Al(N(CH$_{3}$)$_{2}$)2Cl on Al/Ir-terminated IrAl(110) by rev-vdW-DF2 → shortest bond from adsorbate Al to surface Ir 2.47 Å, shortest bond from adsorbate Al to surface Al 2.94 Å, shortest bond from adsorbate N to surface Al 2.04 Å, Al-N bond length within the adsorbate 1.99 Å, longest C-N bond length within the adsorbate 1.49 Å, Al-Cl bond length within the adsorbate 2.17 Å
AlH3(N(CH3)3) adsorbed on the Ir (111) facet by rev-vdW-DF2 → shortest bond from adsorbate Al to surface Ir 2.39 Å, shortest bond from adsorbate H to surface Ir 1.64 Å, Al-N bond length within the adsorbate 1.98 Å, C-N bond length within the adsorbate 1.49 Å, longest Al-H bond length within the adsorbate 2.01 Å